Simulation summary

1. bare Ge(001) slab with the (2×1) reconstruction, band of the scissor of SiH2 bonded to C and Ge (one mode per cell) at the reacting site after the step SiH3CH3(g) → SiH2CH3* + H* (at the two atoms of one dimer (bare Ge and bare Ge)), 2.6 nm² cell: rev-vdW-DF2 (remark: not checked against measurements; the product may have lower forms) per-cell infrared absorption intensity for light polarized normal to the surface 3.6 km/mol
2. bare Ru(0001) surface, band of the C-C stretch of CH bonded to two C and Co (the lower in wavenumber of 2 such; one mode per cell) at the reacting site after the step CoCp(CO)2 → Co(C5H5)(CO)* + CO*, 1.0 nm² cell: rev-vdW-DF2 (remark: not checked against measurements; the product may have lower forms) per-cell infrared absorption intensity for light polarized normal to the surface 0.4 km/mol
3. bare Si(001) slab with the (2×1) reconstruction, band of the umbrella of CH3 bonded to Si (one mode per cell) at the reacting site after the step SiH3CH3(g) → SiH2CH3* + H* (at the two atoms of one dimer (bare Si and bare Si)), 2.4 nm² cell: rev-vdW-DF2 (remark: not checked against measurements; the product may have lower forms) per-cell infrared absorption intensity for light polarized normal to the surface 1.0 km/mol
4. a-InGaZnO4 (6.9 OH/nm²), band of the O-H stretch of hydrogen-bonded OH bonded to two Zn (one mode per cell) at the reacting site after the step O-H* + Si(OEt)4 → O-Si(OEt)3* + EtOH, 1.2 nm² cell: PBEsol (remark: not checked against measurements; one small patch, and a learned potential made the glass; the product may have lower forms) per-cell infrared absorption intensity for light polarized normal to the surface 120 km/mol
5. β-Si3N4(0001) with 6.0 NH2/nm² and 6.0 NH/nm², band of the rock of CH3 bonded to N (the higher in wavenumber of 2 such; 3 modes per cell) at the reacting site after the step N-H* + Hf(NMe2)4 → N-Hf(NMe2)3* + HNMe2, 1.5 nm² cell: r2SCAN+rVV10 (remark: not checked against measurements; the product may have lower forms) per-cell infrared absorption intensity for light polarized normal to the surface 14 km/mol
6. bare Rh(111) surface, band of the rock of CH3 bonded to two Rh (the higher in wavenumber of 2 such; one mode per cell) at the reacting site before the step Me* + H* → CH4 (earlier: CH4 dissociates at a bond to H), 1.0 nm² cell: rev-vdW-DF2 (remark: not checked against measurements) per-cell infrared absorption intensity for light polarized normal to the surface 0.5 km/mol
7. α-cristobalite SiO2(101) surface with 4.9 single silanol groups per nm², band of the bend of OH bonded to Si (mixed with the Si-O stretch of OH bonded to Si; one mode per cell) at the reacting site before the step O-Hf(OMe)3* + H2S → O-Hf(OMe)2(SH)* + MeOH (earlier: Hf(OMe)4 monomer binds at O-H and loses OMe as MeOH), 1.6 nm² cell: r2SCAN+rVV10 (remark: not checked against measurements) per-cell infrared absorption intensity for light polarized normal to the surface 51 km/mol
8. bare Mo(110) surface, band of the in-plane vibration of H bonded to three Mo (the lower in wavenumber of 2 such; one mode per cell) at the reacting site before the step Br* + H* → HBr (earlier: HBr dissociates at a bond to H), 1.1 nm² cell: PBEsol (remark: not checked against measurements) per-cell infrared absorption intensity for light polarized normal to the surface 0.1 km/mol